Calculations on Cu4PtRh (110) in P4/mmm (7.7 Å film) with AM05 yield a density of states within about 0.2 eV of the Fermi energy of 0.930 states/eV per atom.
With r2SCAN, we obtain for a (101)-oriented slab of PtRu2Sc3 (about 12 Å thick ({310} on the underlying cubic axes), with Co for the outermost Ru) a density of states within about 0.2 eV of the Fermi energy of 0.442 states/eV per atom, a spin polarization around the Fermi energy of -5.13 % and a highest spin magnetic moment among all atomic sites of 1.785 μB.